## BaTeF6 [#4]
r²SCAN+rVV10 results
decomposition energy ΔEd (compound minus competing phases): 18 meV atom⁻¹

## Ta2B [I4/m]
r2SCAN results
decomposition energy ΔEd (compound minus competing phases): 24 meV atom⁻¹
density of states at the Fermi level: 0.45 per eV per atom

## ZnBeSiO4 [R3]
r2SCAN results
decomposition energy ΔEd (compound minus competing phases): 1 meV atom⁻¹

## PbCoSiO4 [#4]
r²SCAN+U results
decomposition energy ΔEd (compound minus competing phases): 0 meV atom⁻¹

## BaCuO2 (barium cuprate) [#63]
r²SCAN+U results
decomposition energy ΔEd (compound minus competing phases): -25 meV atom⁻¹

## NaCaTi2W2Co4GeAs5 [#6]
r2SCAN results
remark: with spin-orbit coupling
decomposition energy ΔEd (compound minus competing phases): 123 meV atom⁻¹

## SmBiAl2Mo2O12 [#7]
r²SCAN+U results
decomposition energy ΔEd (compound minus competing phases): 41 meV atom⁻¹

## FeSeS [#31]
r²SCAN+rVV10 results
decomposition energy ΔEd (compound minus competing phases): 21 meV atom⁻¹